HF-adsorbed anatase TiO₂(001) (1.6 HF/nm², initially bare) (1.28 nm² slab cell) was studied in r2SCAN+rVV10 (remark: a rebuilt layer, which a real surface needn't reach; the starting surface has a lower form), where its Bader charge state (average net charge) of newly added F attached to 1 Ti equals -0.67 e and its mean F-Ti bond length for added F bonded to 1 Ti equals 1.809 Å. Within RPBE + defect scattering theory, one added atom of aluminum in PtAl (space group P2₁3) (kick-out configuration on an Pt site) (remark: not checked against measurements; only the initial slope, as a whole at.% may add far less; may not be converged with the cell's size; a host atom left its site as it relaxed) is found to have a dilute-limit defect resistivity per at.% of 50.7 μΩ cm per at.%.